DFT results

Q: What does PBEsol ΔSCF on HSE06 geometries give for a Ge atom (bonded to 3 Si at 2.38 to 2.42 Å and 1 Ge at 2.43 Å; 3.8 Å from the defect's centre; 0.7 Å into the Si0.5Ge0.5 from the interface) at a Ge vacancy (charge -1; spin moment 1 μB; 3.5 Å into the Si0.5Ge0.5 from the interface) in a stack of fully strained Si0.5Ge0.5 epilayer on (001)-oriented silicon (remark: atoms' shifts narrowly missed their lab check; one small model of the interface)?
A: The initial-state part of the Ge 2p shift (relative to the same atom without the defect) is -0.24 eV and the final-state (screening) part of the Ge 2p shift (relative to the same atom without the defect) is -0.06 eV.